Calculated properties

1. a Ga dangling bond (backed by three N) with added F near the interface of HfO2 on GaN(0001), 0.7 Å into the GaN from interface 1, the Ga face, (0001), of GaN against HfO2: DFT-r2SCAN (remark: one site in one model; the site was built around H, so may be tight; a lower structure may be missing; the passivant also bonds to other atoms; not checked against measurements) binding energy (positive if bound) relative to interstitial F 5.1 Å into the GaN (Fermi level at the VBM of GaN) 3.98 eV, binding energy (positive if bound) relative to interstitial F 5.1 Å into the GaN (Fermi level at mid-gap of GaN) 3.98 eV, binding energy (positive if bound) relative to interstitial F 5.1 Å into the GaN (Fermi level at the CBM of GaN) 3.80 eV